Relaxed structures from a DFT study of interstitial H near the interface of SiO2 on relaxed Si0.25Ge0.75(001)

They can include metastable forms and reference structures, such as a clean host or a free molecule. Learned potentials proposed many of the starting structures, and made any amorphous part.

A periodic cell (Ge70H5O72Si66, charge -1), relaxed in r2SCAN:
213
Lattice="11.2212 0 0 0 11.2212 0 0.0683 0.5976 30.4881" pbc="T T T"
H 2.685 8.475 0.033
O 10.57 5.597 0.074
O 11.143 0.292 0.499
Ge 6.659 1.185 0.491
Ge 1.665 7.437 0.493
O 5.393 9.313 0.473
O 3.588 11.113 0.461
Si 6.657 6.401 0.736
Si 0.968 1.517 0.752
Si 9.62 4.516 0.819
Si 4.779 4.849 0.762
Si 10.048 10.371 0.85
Si 5.869 8.385 1.735
Si 2.753 0.415 1.795
Ge 5.662 2.944 1.932
Ge 2.883 5.836 1.899
Ge 8.31 0.198 2.041
Ge 0.075 8.638 1.964
Ge 11.038 3.061 2.056
Ge 8.318 5.756 2.295
Ge 4.162 1.613 3.329
Ge 1.424 4.416 3.326
Ge 4.276 7.29 3.3
Ge 7.027 9.835 3.34
Ge 1.56 10.054 3.292
Ge 9.846 7.273 3.423
Ge 9.703 1.627 3.49
Ge 7.013 4.212 3.574
Ge 5.568 0.099 4.698
Ge 0.02 0.158 4.727
Si 2.81 3.019 4.746
Si 2.888 8.653 4.742
Ge 0.013 5.791 4.782
Ge 5.562 5.761 4.782
Si 8.467 8.621 4.826
Si 8.431 2.956 4.978
Ge 1.423 1.605 6.126
Ge 1.459 7.237 6.118
Ge 7.051 7.178 6.143
Ge 6.99 1.503 6.182
Si 4.165 4.375 6.162
Si 9.848 4.389 6.207
Si 4.212 9.986 6.162
Si 9.848 9.997 6.161
Ge 2.831 0.171 7.546
Ge 5.578 2.971 7.545
Ge 5.62 8.603 7.538
Ge 0.021 2.991 7.568
Ge 2.812 5.785 7.554
Ge 8.448 5.774 7.579
Ge 0.017 8.609 7.554
Ge 8.453 11.356 7.574
Ge 4.197 1.588 9.008
Ge 9.834 1.581 8.991
Ge 7.04 4.339 8.982
Ge 1.433 4.369 8.999
Ge 4.214 7.202 8.974
Ge 9.824 7.207 9.001
Ge 1.444 9.98 8.999
Ge 7.045 9.961 8.994
Si 2.839 3.004 10.397
Si 8.462 2.974 10.38
Ge 11.209 5.747 10.399
Ge 5.602 5.757 10.374
Si 2.849 8.591 10.389
Si 8.427 8.596 10.391
Ge 5.63 11.383 10.4
Ge 11.236 11.379 10.414
Si 9.8 9.964 11.741
Ge 1.458 1.615 11.792
Ge 7.078 1.602 11.788
Si 9.816 4.332 11.774
Si 4.208 4.372 11.768
Ge 1.446 7.16 11.757
Ge 7.024 7.185 11.763
Si 4.233 9.965 11.754
Ge 8.418 5.727 13.137
Ge 11.175 8.546 13.089
Ge 2.902 11.39 13.147
Ge 11.239 3.01 13.214
Ge 5.654 3.058 13.16
Ge 2.824 5.72 13.204
Ge 5.583 8.573 13.185
Ge 8.479 11.366 13.185
Ge 1.389 9.96 14.416
Ge 4.34 1.606 14.575
Ge 9.841 1.601 14.632
Ge 9.83 7.085 14.551
Ge 4.142 7.186 14.638
Ge 7.082 9.915 14.579
Ge 1.448 4.341 14.725
Ge 7 4.465 14.68
Si 8.504 8.52 15.934
Si 2.664 8.597 15.914
Si 2.889 2.873 16.045
Si 8.43 3.023 15.98
Ge 0.083 11.347 15.953
Ge 5.757 11.365 15.996
Ge 11.24 5.814 16.132
Ge 5.572 5.923 16.148
Ge 3.771 10.369 17.032
Si 2.043 0.863 17.123
Si 10.31 9.505 17.101
Si 0.837 7.831 17.25
Si 7.226 1.547 17.33
Si 4.281 4.291 17.384
Ge 9.913 4.197 17.487
Si 7.072 7.379 17.452
H 10.939 3.149 17.946
O 8.451 0.901 18.252
O 7.754 6.246 18.39
Si 5.564 2.655 18.547
O 3.318 5.087 18.495
O 6.525 8.524 18.506
H 3.977 10.009 18.501
O 9.884 9.918 18.642
O 1.863 0.816 18.781
O 1.033 7.707 18.896
O 4.378 1.598 18.976
Si 8.902 5.486 19.237
Si 9.023 11.086 19.361
O 0.914 5.221 19.642
Si 2.939 1.585 19.722
O 2.31 3.051 19.848
Si 2.408 4.636 19.762
O 9.962 6.602 19.767
O 6.258 3.151 19.924
Si 0.344 6.705 19.97
Si 6.683 9.17 19.991
O 7.705 10.417 20.027
O 9.998 0.609 20.434
O 8.181 4.811 20.529
O 5.227 9.687 20.505
Si 6.74 4.234 21.007
O 5.609 5.386 21.066
O 7.212 8.069 21.073
O 3.183 0.981 21.179
O 3.008 5.143 21.156
O 4.05 7.495 21.32
O 0.698 7.161 21.467
Si 4.261 5.952 21.745
Si 4.448 8.996 21.762
Si 10.557 11.453 21.924
O 10.01 9.95 22.145
O 3.12 9.801 22.169
O 0.946 11.415 22.168
O 6.89 3.46 22.399
Si 2.556 11.316 22.369
Si 6.966 8.053 22.686
O 9.906 1.252 22.98
O 5.567 8.861 22.953
Si 0.545 6.913 23.059
O 6.862 6.524 23.186
O 4.22 5.761 23.344
O 11.08 5.493 23.383
O 8.167 8.725 23.5
Si 9.708 9.174 23.526
O 10.766 7.994 23.687
O 3.109 0.599 23.793
O 1.98 7.035 23.771
Si 6.592 3.008 23.923
O 5.26 2.116 24.033
Si 9.384 1.974 24.33
O 9.91 3.473 24.284
O 7.773 2.014 24.383
Si 3.224 6.318 24.509
Si 10.164 5.005 24.632
Si 7.169 5.897 24.661
O 6.543 4.397 24.786
O 8.771 5.816 24.755
O 9.902 10.133 24.768
Si 4.079 1.363 24.856
O 2.765 5.097 25.426
O 3.998 7.441 25.37
O 3.202 2.52 25.51
O 9.913 1.269 25.675
O 6.558 6.93 25.754
O 10.928 5.185 26.02
Si 10.393 10.99 26.022
O 4.676 11.567 25.98
O 0.773 10.927 26.201
Si 3.038 3.838 26.413
Si 5.217 7.585 26.428
O 5.363 9.146 26.842
O 4.421 4.122 27.224
Si 4.527 10.504 27.217
O 9.682 10.34 27.323
O 1.785 3.666 27.358
O 2.973 10.095 27.385
Si 10.701 5.153 27.625
Si 1.648 11.02 27.59
O 4.909 6.693 27.744
O 9.176 5.739 27.922
O 2.092 1.28 27.951
H 11.058 1.562 28.085
Si 5.136 5.157 28.225
O 0.561 6.244 28.206
Si 0.918 2.579 28.285
O 10.814 3.737 28.329
O 6.723 4.801 28.29
O 5.047 11.125 28.649
Si 10.365 9.855 28.703
O 0.708 10.297 28.722
O 10.341 8.264 28.946
Si 8.005 5.5 29
Si 0.172 7.145 29.484
O 4.487 5.028 29.702
O 7.435 6.877 29.712
H 7.452 2.352 29.768
O 1.438 2.799 29.855
O 9.496 10.5 29.906
O 8.596 4.554 30.206
Si 5.094 11.339 30.27

A periodic cell (Ge70H5O72Si66, charge -1), relaxed in r2SCAN:
213
Lattice="11.2212 0 0 0 11.2212 0 0.0683 0.5976 30.4881" pbc="T T T"
H 2.672 8.547 0.014
O 5.534 9.235 0.41
O 11.207 0.304 0.453
Ge 6.647 1.187 0.481
Ge 1.665 7.491 0.467
O 3.648 10.967 0.53
Si 1.104 1.436 0.847
Si 4.807 4.87 0.769
Si 6.765 6.339 0.818
Si 10.079 10.414 0.849
Si 5.929 8.348 1.746
Si 2.825 0.293 1.87
Ge 5.653 2.945 1.932
Ge 11.073 3.091 1.9
Ge 2.896 5.877 1.864
Ge 8.316 0.223 2.02
Ge 0.038 8.626 1.963
Ge 8.586 5.47 2.091
Ge 4.177 1.609 3.338
Ge 1.4 4.465 3.254
Ge 9.756 7.214 3.346
Ge 4.267 7.336 3.284
Ge 7.035 9.854 3.33
Ge 1.531 10.016 3.317
Ge 9.696 1.71 3.401
Ge 7.041 4.288 3.501
Ge 5.583 0.109 4.703
Ge 11.22 0.208 4.677
Si 2.783 3.038 4.694
Ge 5.551 5.773 4.731
Ge 11.207 5.824 4.735
Si 2.872 8.649 4.76
Si 8.473 8.624 4.788
Si 8.41 3.002 4.926
Ge 1.413 1.625 6.095
Si 4.154 4.388 6.123
Ge 1.446 7.221 6.108
Ge 7.04 7.19 6.105
Si 9.838 10.016 6.12
Ge 7.013 1.519 6.158
Si 9.845 4.404 6.17
Si 4.209 9.996 6.154
Ge 2.822 0.186 7.523
Ge 5.574 2.98 7.507
Ge 11.228 3.002 7.543
Ge 2.804 5.777 7.542
Ge 8.438 5.785 7.544
Ge 5.617 8.602 7.521
Ge 11.231 8.623 7.521
Ge 8.455 11.363 7.557
Ge 4.193 1.601 8.983
Ge 9.828 1.589 8.975
Ge 7.032 4.349 8.954
Ge 1.421 4.37 8.986
Ge 4.206 7.204 8.957
Ge 9.81 7.219 8.973
Ge 1.436 9.988 8.975
Ge 7.038 9.967 8.975
Si 2.83 3.006 10.383
Si 8.449 2.98 10.361
Ge 5.593 5.76 10.359
Ge 11.194 5.754 10.378
Si 2.839 8.595 10.371
Si 8.416 8.6 10.376
Ge 5.618 11.387 10.381
Ge 11.228 11.383 10.398
Ge 1.433 7.162 11.741
Si 4.223 9.967 11.741
Si 9.793 9.964 11.728
Ge 1.452 1.611 11.782
Ge 7.067 1.604 11.771
Si 9.804 4.335 11.759
Si 4.199 4.374 11.755
Ge 7.014 7.187 11.753
Ge 5.64 3.055 13.149
Ge 8.408 5.725 13.128
Ge 11.164 8.543 13.081
Ge 2.888 11.382 13.144
Ge 11.227 3.009 13.201
Ge 2.811 5.721 13.193
Ge 5.57 8.573 13.179
Ge 8.466 11.364 13.17
Ge 1.378 9.946 14.421
Ge 9.82 7.08 14.546
Ge 4.326 1.603 14.568
Ge 9.832 1.591 14.62
Ge 4.127 7.184 14.634
Ge 7.072 9.915 14.573
Ge 1.436 4.339 14.716
Ge 6.988 4.46 14.671
Si 8.489 8.51 15.93
Si 2.647 8.581 15.93
Si 2.871 2.866 16.04
Si 8.417 3.011 15.969
Ge 0.067 11.334 15.955
Ge 5.743 11.364 15.992
Ge 11.23 5.808 16.133
Ge 5.559 5.917 16.143
Ge 3.76 10.361 17.031
Si 2.027 0.852 17.121
Si 10.3 9.482 17.099
Si 7.214 1.544 17.33
Si 0.824 7.81 17.286
Si 4.266 4.284 17.377
Ge 9.899 4.18 17.473
Si 7.06 7.368 17.456
H 10.923 3.135 17.945
O 8.429 0.878 18.253
O 7.736 6.231 18.398
Si 5.547 2.651 18.543
O 3.317 5.075 18.509
O 6.519 8.508 18.529
H 3.97 10.007 18.503
O 9.854 9.882 18.639
O 1.851 0.806 18.785
O 4.371 1.57 18.949
O 0.999 7.676 18.945
Si 8.878 5.448 19.23
Si 9.008 11.06 19.351
Si 2.944 1.563 19.712
O 0.91 5.182 19.663
Si 2.413 4.614 19.773
O 9.939 6.549 19.793
O 2.328 3.031 19.869
O 6.165 3.159 19.955
Si 0.316 6.652 20.003
Si 6.682 9.149 20.011
O 7.702 10.399 20.052
O 10.013 0.584 20.401
O 8.152 4.764 20.519
O 5.228 9.659 20.544
Si 6.71 4.222 21.024
O 5.617 5.409 21.131
O 7.216 8.047 21.096
O 3.208 0.956 21.169
O 3.01 5.125 21.172
O 4.012 7.489 21.377
O 0.634 7.047 21.532
Si 4.243 5.943 21.78
Si 4.45 8.982 21.806
Si 10.575 11.439 21.885
O 10.048 9.931 22.127
O 3.15 9.82 22.245
O 0.959 11.424 22.163
O 6.868 3.442 22.416
Si 2.569 11.335 22.38
Si 6.986 8.037 22.708
O 9.892 1.241 22.92
O 5.575 8.815 22.989
Si 0.553 6.913 23.14
O 6.947 6.514 23.24
O 4.192 5.734 23.385
O 8.168 8.766 23.505
Si 9.713 9.19 23.517
O 11.223 5.5 23.678
O 10.741 7.989 23.717
O 3.083 0.682 23.8
O 2.014 7.145 23.773
Si 6.61 3.011 23.95
O 5.236 2.194 24.115
O 9.787 3.515 24.121
Si 9.37 1.983 24.251
O 7.76 1.953 24.373
Si 3.214 6.369 24.524
Si 7.244 5.906 24.723
O 9.913 10.178 24.742
O 6.651 4.392 24.823
Si 10.163 4.929 24.756
Si 4.033 1.434 24.888
O 8.85 5.864 24.888
O 4.033 7.471 25.36
O 3.133 2.596 25.538
O 2.65 5.192 25.467
O 10.018 1.356 25.592
O 6.584 6.931 25.793
Si 10.43 11.061 25.959
O 4.607 11.623 26.012
O 0.816 10.944 26.142
O 10.788 4.721 26.231
Si 3.012 3.935 26.42
Si 5.245 7.627 26.421
O 5.436 9.199 26.775
O 4.405 4.233 27.178
Si 4.549 10.5 27.205
O 3.007 9.973 27.32
O 9.705 10.52 27.294
O 1.848 3.707 27.508
Si 1.705 10.905 27.51
Si 10.613 5.268 27.739
O 4.862 6.793 27.751
O 2.269 1.146 27.88
O 9.097 5.89 27.861
O 0.504 6.43 28.021
H 11.21 2.013 28.097
O 6.682 4.898 28.188
Si 5.103 5.254 28.215
Si 1.365 2.423 28.379
Si 10.351 9.974 28.67
O 0.716 10.37 28.674
O 5.017 11.094 28.652
Si 7.919 5.616 28.945
O 10.32 8.386 28.858
O 10.757 4.207 28.979
Si 0.186 7.29 29.383
H 7.407 2.35 29.733
O 4.489 5.079 29.691
O 7.348 6.947 29.692
O 1.738 2.66 29.931
O 9.512 10.616 29.877
O 8.525 4.593 30.064
Si 5.146 11.27 30.288
O 10.606 6.309 30.409
Si 10.124 4.738 30.478

A periodic cell (Ge70H5O72Si66, charge +1), relaxed in r2SCAN:
213
Lattice="11.2212 0 0 0 11.2212 0 0.0683 0.5976 30.4881" pbc="T T T"
O 11.133 0.336 0.341
O 5.403 9.308 0.449
O 3.601 11.136 0.426
Ge 1.649 7.399 0.483
Ge 6.671 1.151 0.583
Si 4.798 4.818 0.705
Si 6.679 6.392 0.727
Si 0.992 1.481 0.797
Si 10.095 10.374 0.816
Si 9.701 4.509 0.975
Si 5.889 8.384 1.722
Si 2.778 0.369 1.809
Ge 2.915 5.814 1.868
Ge 5.662 2.954 1.96
Ge 0.106 8.648 1.955
Ge 8.375 0.166 2.068
Ge 11.097 3.01 2.141
Ge 8.299 5.755 2.331
Ge 4.171 1.59 3.338
Ge 4.306 7.269 3.281
Ge 7.049 9.812 3.34
Ge 1.595 10.024 3.31
Ge 1.482 4.421 3.354
Ge 9.878 7.273 3.423
Ge 9.722 1.592 3.546
Ge 7.019 4.191 3.613
Si 2.922 8.624 4.746
Ge 5.595 11.306 4.703
Ge 0.057 0.13 4.757
Si 2.838 3 4.769
Ge 0.039 5.788 4.79
Ge 5.574 5.755 4.8
Si 8.484 8.602 4.833
Si 8.448 2.941 5.007
Ge 1.446 1.593 6.147
Ge 1.484 7.228 6.131
Ge 7.003 1.486 6.202
Si 4.184 4.364 6.179
Si 9.871 4.383 6.216
Ge 7.07 7.167 6.158
Si 4.235 9.97 6.163
Si 9.865 9.974 6.174
Ge 5.639 8.594 7.549
Ge 2.855 0.154 7.556
Ge 0.037 2.982 7.58
Ge 5.595 2.961 7.562
Ge 2.827 5.772 7.569
Ge 8.467 5.764 7.59
Ge 0.036 8.595 7.568
Ge 8.472 11.339 7.586
Ge 4.212 1.577 9.019
Ge 9.848 1.571 8.999
Ge 7.057 4.332 8.993
Ge 1.446 4.361 9.012
Ge 4.23 7.194 8.982
Ge 9.84 7.197 9.012
Ge 1.459 9.973 9.008
Ge 7.059 9.951 9.006
Si 2.85 2.994 10.404
Si 8.475 2.965 10.387
Ge 11.221 5.739 10.409
Ge 5.616 5.751 10.382
Si 2.862 8.583 10.395
Si 8.441 8.587 10.398
Ge 0.03 11.374 10.421
Ge 5.645 11.376 10.41
Si 9.811 9.96 11.745
Ge 1.468 1.611 11.802
Ge 7.089 1.598 11.795
Si 9.824 4.325 11.781
Si 4.218 4.365 11.771
Ge 1.457 7.155 11.762
Ge 7.035 7.18 11.772
Si 4.243 9.96 11.759
Ge 8.426 5.721 13.145
Ge 11.185 8.541 13.091
Ge 11.245 3.006 13.22
Ge 5.661 3.053 13.164
Ge 2.83 5.713 13.206
Ge 5.592 8.57 13.19
Ge 2.911 11.385 13.153
Ge 8.489 11.364 13.188
Ge 1.394 9.958 14.417
Ge 4.344 1.605 14.58
Ge 9.845 1.6 14.637
Ge 9.838 7.084 14.553
Ge 4.145 7.184 14.634
Ge 7.088 9.918 14.58
Ge 1.452 4.339 14.729
Ge 7.002 4.461 14.684
Si 8.511 8.523 15.929
Si 2.669 8.595 15.912
Si 2.888 2.869 16.046
Si 8.433 3.022 15.985
Ge 0.086 11.344 15.952
Ge 5.76 11.365 15.997
Ge 11.245 5.815 16.134
Ge 5.568 5.919 16.142
Ge 3.775 10.367 17.029
Si 2.044 0.856 17.124
Si 10.314 9.507 17.105
Si 0.842 7.834 17.249
Si 7.22 1.552 17.335
Si 4.271 4.297 17.384
Si 7.062 7.386 17.429
Ge 9.908 4.206 17.489
H 10.929 3.161 17.966
O 8.431 0.898 18.267
O 7.74 6.271 18.392
Si 5.556 2.667 18.545
O 3.305 5.085 18.501
O 6.493 8.549 18.458
H 3.976 10.008 18.497
O 9.894 9.93 18.645
O 1.866 0.799 18.783
O 1.037 7.712 18.897
O 4.372 1.608 18.977
Si 8.89 5.507 19.229
Si 9.013 11.081 19.365
Si 2.932 1.588 19.716
O 0.899 5.228 19.657
O 2.278 3.044 19.84
Si 2.387 4.627 19.759
O 9.952 6.622 19.766
O 6.237 3.173 19.927
Si 0.333 6.716 19.963
Si 6.658 9.165 19.951
O 7.709 10.386 20.035
O 9.976 0.618 20.449
O 8.169 4.835 20.526
O 5.214 9.697 20.495
Si 6.72 4.273 20.987
O 5.595 5.436 21.031
O 7.154 8.014 21.001
O 3.187 1 21.184
O 2.994 5.115 21.165
O 3.966 7.512 21.255
O 0.677 7.177 21.47
Si 4.231 5.98 21.692
Si 4.417 8.991 21.726
Si 10.556 11.464 21.924
O 10.043 9.951 22.146
O 3.123 9.826 22.195
O 0.943 11.45 22.183
O 6.85 3.518 22.398
Si 2.552 11.34 22.366
Si 6.935 7.995 22.608
O 5.529 8.773 22.918
O 9.895 1.238 23.009
Si 0.507 6.916 23.049
O 6.903 6.478 23.159
O 4.237 5.838 23.306
O 11.017 5.495 23.352
O 8.14 8.684 23.391
Si 9.663 9.15 23.483
O 10.752 8.003 23.715
O 3.091 0.641 23.805
O 1.93 6.994 23.797
Si 6.566 3.06 23.912
O 5.175 2.26 24.064
Si 9.318 1.959 24.329
O 9.829 3.468 24.326
O 7.705 2.002 24.35
Si 3.213 6.301 24.47
Si 10.134 5.002 24.61
Si 7.181 5.928 24.659
O 6.58 4.425 24.814
O 8.783 5.858 24.849
O 9.687 10.089 24.763
Si 4.076 1.381 24.855
O 2.804 4.998 25.323
O 3.926 7.378 25.441
O 9.82 1.243 25.698
O 3.172 2.413 25.708
O 6.529 6.985 25.722
O 4.772 11.581 25.926
O 10.995 5.128 25.974
Si 10.236 10.931 25.981
O 0.63 10.799 26.111
Si 3.208 3.865 26.385
Si 5.184 7.594 26.429
O 5.217 9.158 26.868
O 4.649 4.177 27.059
Si 4.52 10.594 27.196
O 9.587 10.322 27.34
O 2.916 10.465 27.39
Si 1.427 11.043 27.501
O 2.173 3.865 27.606
Si 10.766 5.095 27.555
O 1.307 1.393 27.829
O 4.998 6.716 27.788
O 9.249 5.611 27.906
O 10.938 3.593 28.176
Si 5.211 5.163 28.193
O 0.592 6.135 28.233
O 6.799 4.786 28.312
Si 1.177 2.887 28.391
O 5.074 11.182 28.631
Si 10.297 9.774 28.68
O 0.64 10.232 28.668
O 10.322 8.172 28.863
Si 8.055 5.534 28.953
Si 0.162 7.092 29.473
O 4.531 4.94 29.641
O 7.582 6.861 29.736
H 7.488 2.318 29.821
O 9.489 10.411 29.924
O 1.571 2.87 29.953
H 8.256 3.542 30.192
O 8.65 4.457 30.186
Si 5.111 11.335 30.26
H 2.714 9.002 30.397
O 10.549 6.114 30.479

A periodic cell (Ge70H5O72Si66, net moment 1 μB), relaxed in r2SCAN:
213
Lattice="11.2212 0 0 0 11.2212 0 0.0683 0.5976 30.4881" pbc="T T T"
O 11.121 0.335 0.33
O 3.59 11.129 0.423
Ge 1.632 7.396 0.509
O 5.39 9.305 0.472
Ge 6.66 1.139 0.612
Si 4.836 4.859 0.743
Si 6.682 6.409 0.689
Si 0.985 1.469 0.803
Si 10.091 10.375 0.838
Si 9.704 4.504 0.978
Si 5.891 8.356 1.725
Si 2.771 0.364 1.808
Ge 5.657 2.97 1.945
Ge 2.921 5.808 1.853
Ge 0.09 8.656 1.96
Ge 8.375 0.159 2.073
Ge 11.097 3.007 2.141
Ge 8.286 5.763 2.305
Ge 4.168 1.605 3.325
Ge 1.481 4.428 3.346
Ge 4.294 7.268 3.272
Ge 7.039 9.805 3.337
Ge 1.58 10.029 3.315
Ge 9.861 7.274 3.415
Ge 9.713 1.598 3.548
Ge 7.007 4.206 3.598
Ge 5.586 0.095 4.685
Si 2.905 8.631 4.74
Ge 0.043 0.134 4.75
Si 2.832 3.005 4.76
Ge 0.032 5.792 4.776
Ge 5.559 5.763 4.777
Si 8.47 8.601 4.83
Si 8.438 2.955 4.993
Ge 1.442 1.593 6.138
Ge 1.471 7.236 6.123
Ge 6.997 1.494 6.188
Si 4.18 4.369 6.166
Si 9.867 4.386 6.206
Ge 7.057 7.162 6.151
Si 4.227 9.978 6.151
Si 9.856 9.973 6.165
Ge 2.853 0.155 7.548
Ge 5.632 8.6 7.534
Ge 0.032 2.985 7.568
Ge 5.59 2.966 7.55
Ge 2.821 5.777 7.556
Ge 8.461 5.764 7.579
Ge 0.026 8.595 7.563
Ge 8.464 11.345 7.574
Ge 4.205 1.583 9.01
Ge 9.841 1.576 8.989
Ge 7.051 4.334 8.984
Ge 1.44 4.364 9.001
Ge 4.224 7.201 8.97
Ge 9.829 7.198 9.008
Ge 1.454 9.975 8.999
Ge 7.05 9.955 8.995
Si 2.845 2.999 10.397
Si 8.47 2.968 10.38
Ge 11.215 5.742 10.402
Ge 5.609 5.755 10.372
Si 2.856 8.586 10.389
Si 8.43 8.59 10.392
Ge 0.024 11.377 10.411
Ge 5.638 11.381 10.401
Si 9.806 9.963 11.738
Ge 1.463 1.613 11.793
Ge 7.084 1.6 11.789
Si 9.819 4.328 11.775
Si 4.213 4.37 11.766
Ge 1.452 7.157 11.756
Ge 7.027 7.182 11.766
Si 4.238 9.964 11.753
Ge 8.421 5.724 13.14
Ge 11.18 8.544 13.085
Ge 2.906 11.388 13.147
Ge 11.242 3.009 13.214
Ge 5.657 3.056 13.159
Ge 2.826 5.716 13.203
Ge 5.586 8.573 13.186
Ge 8.484 11.366 13.183
Ge 1.39 9.96 14.414
Ge 9.834 7.088 14.549
Ge 4.34 1.608 14.576
Ge 9.842 1.602 14.633
Ge 4.14 7.188 14.632
Ge 7.085 9.919 14.576
Ge 1.448 4.341 14.725
Ge 6.998 4.462 14.681
Si 8.508 8.525 15.929
Si 2.664 8.597 15.912
Si 2.884 2.872 16.046
Si 8.429 3.022 15.984
Ge 0.084 11.348 15.952
Ge 5.758 11.366 15.995
Ge 11.242 5.819 16.131
Ge 5.566 5.922 16.142
Ge 3.771 10.369 17.029
Si 2.042 0.859 17.125
Si 10.312 9.509 17.103
Si 0.837 7.836 17.249
Si 7.218 1.551 17.335
Si 4.269 4.298 17.383
Si 7.061 7.389 17.43
Ge 9.904 4.21 17.486
H 10.924 3.167 17.971
O 8.427 0.901 18.278
O 7.74 6.278 18.399
Si 5.556 2.67 18.541
O 3.305 5.08 18.509
O 6.495 8.551 18.465
H 3.971 10.012 18.499
O 9.893 9.931 18.647
O 1.864 0.806 18.788
O 1.034 7.713 18.901
O 4.371 1.614 18.982
Si 8.891 5.508 19.229
Si 9.015 11.081 19.369
Si 2.933 1.589 19.721
O 0.9 5.23 19.666
Si 2.388 4.627 19.767
O 9.952 6.62 19.775
O 2.278 3.045 19.859
O 6.238 3.175 19.925
Si 0.334 6.718 19.969
Si 6.663 9.163 19.957
O 7.714 10.384 20.045
O 9.982 0.613 20.454
O 8.17 4.835 20.527
O 5.221 9.696 20.505
Si 6.721 4.271 20.988
O 5.596 5.433 21.035
O 7.159 8.01 21.006
O 3.193 0.995 21.186
O 2.994 5.12 21.172
O 3.974 7.512 21.269
O 0.678 7.183 21.475
Si 4.236 5.978 21.702
Si 4.428 8.991 21.739
Si 10.564 11.461 21.929
O 3.135 9.826 22.209
O 10.051 9.949 22.159
O 0.952 11.445 22.184
O 6.852 3.511 22.397
Si 2.561 11.341 22.375
Si 6.946 7.987 22.614
O 5.543 8.772 22.926
O 9.908 1.238 23.013
Si 0.516 6.917 23.055
O 6.909 6.47 23.162
O 4.244 5.829 23.314
O 11.019 5.499 23.351
O 8.156 8.669 23.392
Si 9.674 9.149 23.498
O 10.772 8.011 23.729
O 3.095 0.648 23.812
O 1.942 6.986 23.797
Si 6.574 3.054 23.913
O 5.188 2.247 24.063
O 7.716 1.998 24.346
Si 9.329 1.958 24.333
O 9.838 3.468 24.319
Si 3.223 6.296 24.481
Si 10.145 5 24.615
Si 7.188 5.923 24.665
O 6.589 4.418 24.813
O 8.791 5.854 24.848
O 9.68 10.091 24.776
Si 4.085 1.381 24.867
O 2.815 4.998 25.337
O 3.938 7.38 25.441
O 9.827 1.243 25.701
O 3.192 2.424 25.712
O 6.536 6.982 25.721
O 4.776 11.577 25.934
O 11.013 5.123 25.97
Si 10.237 10.93 25.996
O 0.63 10.793 26.111
Si 3.224 3.87 26.406
Si 5.193 7.589 26.438
O 5.23 9.156 26.861
O 4.657 4.184 27.083
Si 4.523 10.584 27.205
O 9.588 10.331 27.355
O 2.916 10.443 27.372
Si 1.433 11.033 27.503
O 2.181 3.86 27.616
Si 10.779 5.081 27.555
O 1.336 1.386 27.818
O 5.003 6.715 27.791
O 9.256 5.575 27.884
O 10.949 3.571 28.157
Si 5.219 5.168 28.229
O 0.599 6.122 28.235
O 6.806 4.785 28.316
Si 1.188 2.874 28.396
O 5.064 11.165 28.639
Si 10.301 9.767 28.695
O 0.643 10.234 28.67
O 10.334 8.162 28.832
Si 8.074 5.523 28.952
Si 0.167 7.088 29.475
O 4.54 4.96 29.673
O 7.633 6.871 29.705
H 7.479 2.31 29.85
O 9.496 10.389 29.943
O 1.568 2.857 29.956
H 8.24 3.538 30.209
O 8.662 4.441 30.182
Si 5.111 11.327 30.275
H 2.689 9 30.405
O 10.54 6.102 30.46
